First-principles data

r2SCAN with semicore states gives an In atom (bonded to 6 O at 2.04 to 2.61 Å) in non-crystalline In–Ga–Zn oxide with [In]:[Ga]:[Zn] = 1:4:1 (defect-free, quenched sample 6) (remark: such values missed their lab check, which had only other elements; a learned potential made the glass) a quadrupole coupling C_Q of ¹¹⁵In of 265 MHz. r2SCAN ΔSCF gives Ga on Ge's site next to Sb on Ge's site in rutile GeO2 in P42/mnm (charge 0, atom: Sb with 6 O at 1.93 to 1.97 Å, part of the defect) (remark: such values missed their lab check, which had only other elements) a core-level Sb 3d binding-energy shift (relative to Sb on Ge's site at charge +1) of -0.47 eV, an initial-state part of the Sb 3d shift (relative to Sb on Ge's site at charge +1) of -0.48 eV and a final-state (screening) part of the Sb 3d shift (relative to Sb on Ge's site at charge +1) of 0.01 eV. PBEsol on r2SCAN+rVV10 geometries predicts that a shorted capacitor of polar (Pca21) Hf0.5Zr0.5O2 (111) between Rh(111) electrodes (6 cation planes thick, ordered alloy, fcc Rh strained to fit the film, abrupt single-domain model, polarization counted from cubic fluorite, with 1/2 F added for each outermost cation at its top interface, polarized toward the top interface) (remark: the same calculation in HSE06 missed its lab check; rough, as the potential in the film isn't linear; the film became distorted at an interface) has an electron barrier (interface that the polarization points away from) of 1.95 eV, an electron barrier (interface that the polarization points toward) of 2.19 eV, a hole barrier (interface that the polarization points away from) of 2.15 eV and a hole barrier (interface that the polarization points toward) of 1.91 eV. rev-vdW-DF2 gives the band of the twist of SiH2 bonded to C and Ge (mixed with the rock of CH3 bonded to Si; one mode per cell) at the reacting site after the step SiH3CH3(g) → SiH2CH3* + H* (at two bonded surface atoms (bare Ge and bare Ge)) on otherwise hydrogen-terminated Si(110) surface (1.3 nm² cell) (remark: the product may have lower forms) a harmonic wavenumber of 587 cm-1. HSE06 predicts that Er at the Y position (Er_Y) in YAl₃N₄ in Cm (an ordered alloy) has a highest stable charge of 1 e and a lowest stable charge of 0.00 e. ωB97M-V/SMD//B3LYP-D4 gives solution-phase (water) cleavage of Si-H in cluster Si(CH₃)₃-H representing H-rich SiC or SiCO, by OH⁻ (3 further explicit waters, etchant at 1 mol/L, associative path) (remark: this method missed its lab check) a Gibbs energy of the reactant complex relative to the separated reactants (25 °C) of 31.9 kJ/mol, a Gibbs energy of the first transition state relative to the separated reactants (Si-O forms, 25 °C) of 80.4 kJ/mol, a Gibbs energy of the first intermediate relative to the separated reactants (adduct, 25 °C) of 70.7 kJ/mol, a Gibbs energy of the second transition state relative to the separated reactants (Si-H breaks, 25 °C) of 78.3 kJ/mol, a Gibbs energy of the second intermediate relative to the separated reactants (with the bond broken and a new group on the center, 25 °C) of 31.0 kJ/mol and a Gibbs energy of the product complex relative to the separated reactants (25 °C) of -71.3 kJ/mol. HSE06 on r2SCAN geometries gives an H atom (of a hydroxyl; nearest O at 0.980 and 2.50 Å; its O has Zn at 2.00 Å (which has 4 O), Zn at 2.05 Å (4 O), Zn at 2.06 Å (4 O)) at interstitial H (charge -1; as a hydroxyl; nearest metals Zn at 2.3 Å, Zn at 2.4 Å, In at 2.4 Å, Zn at 2.5 Å and Ga at 3.3 Å) in amorphous In-Ga-Zn oxide (In:Ga:Zn = 2:1:2) (remark: such values missed their lab check, which had only other elements; a learned potential made the glass; it may ionize in a larger cell; metals trap two of the electrons, and in HSE06 such forms are almost never as stable as charge +1) a quadrupole coupling C_Q of ²H of 0.265 MHz and a field-gradient asymmetry η of 0.02. r2SCAN gives BP (F-43m) with Te on 1.56% of the P sites (6.7×10²⁰ cm⁻³) (periodic array of neutral dopants, at the undoped r2SCAN lattice, no spin-orbit coupling) (remark: the same calculation in HSE06 missed its lab check) an optical effective mass (undoped host with as many electrons in rigid bands) of 0.376 m_e and a unscreened plasma energy (undoped host with as many electrons in rigid bands) of 1.57 eV.